## Sr₃In₄Ge₂ (C2/m, monoclinic), (110) facet, 8.6 Å thin film
DFT (r2SCAN) results
mean NN distance: 2.955 Å
geometric slab thickness excluding atomic radii: 7.103 Å
minimum nearest-neighbour distance: 2.760 Å

## BaRhO₆I (P312, trigonal)
DFT (LDA) results
computed band gap: 1.42 eV

## Hf2Ti3MoSi4 (Pm)
SCAN results
remark: doubtful: it includes the strain energy of another functional's geometry
formation enthalpy: -0.74 eV/atom

## Ir₅Co (P6̄2m, hexagonal), (101̄0) facet, 4.0 Å thin film
DFT (r2SCAN) results
remark: not the ground state; doubtful: it includes the strain energy of another functional's geometry
γ_surf: 2.88 J m-2

## YFe₄Si₂ (P4₂/mnm, tetragonal), (100) facet, 7.0 Å thin film
HISS results
remark: doubtful
WF: 4.55 eV

## TaCu₃ (P4/mmm, tetragonal)
AM05 results
density of states N(E) averaged over approximately EF ± 0.4 eV: 0.601 states/eV per atom

## D022 TaAl₃ (I4/mmm, tetragonal), beryllium dopant on an aluminum site (site 1 of 2), sublattice concentration 1/27
hybrid DFT (HSE06) results
density of states N(E) averaged over approximately EF ± 0.4 eV: 0.158 states/eV per atom

## HfZn₃Al₂Ga (C2/m, monoclinic)
SevenNet-0 (machine-learned potential) results
bulk elastic modulus: 78 GPa

## HgZnS2, (100) film, about 10 Å thick (on the ordered crystal's own axes)
DFT (LDA) results
CBM depth below vacuum: 4.79 eV

## ZrNiInSe₃ (Cmcm, orthorhombic), neutral nickel monovacancy, 36-atom host supercell, chemical potentials taken from the elemental phases
hybrid DFT (HSE06) results
remark: doubtful: it includes the strain energy of another functional's geometry
E_f: 0.69 eV

## Ta2Mo2Se5Te3 (P3m1), neutral Ta interstitial, 36-atom cell, from the pure elements
mBEEF results
remark: doubtful: it includes the strain energy of another functional's geometry
E_f: 1.87 eV

## Hf₂NbVN₄ (Cm, monoclinic), (010) facet, 7.8 Å thin film
DFT (r2SCAN) results
γ_surf: 2.70 J m-2